First-principles data

When Tl2CdAs2Te5 in R3m is calculated with HSE06 with spin-orbit coupling, the HSE06 single-axis weight of the spin polarisation at the bottom of the conduction band is 50 %, the spin splitting at the bottom of the conduction band with the HSE06 hybrid functional is 19 meV, the energy gap Eg from the HSE06 hybrid functional with spin–orbit interaction is 0.36 eV, the VB-edge spin splitting Δv from HSE06 is 97 meV, the HSE06 Rashba coefficient αR at the CBM is 0.96 eV Å and the overall weight of one spin axis in the CB-edge spin texture with the HSE06 hybrid functional is 50 %.

When lead aluminate in Ama2 is calculated with HSE06 with spin-orbit coupling, the HSE06 single-axis weight of the spin polarisation at the bottom of the conduction band is 61 %, the spin splitting at the bottom of the conduction band with the HSE06 hybrid functional is 10 meV, the energy gap Eg from the HSE06 hybrid functional with spin–orbit interaction is 5.01 eV, the VB-edge spin splitting Δv from HSE06 is 1 meV, the HSE06 Rashba coefficient αR at the CBM is 0.21 eV Å and the Rashba parameter at the valence band maximum (HSE06) is 0.04 eV Å.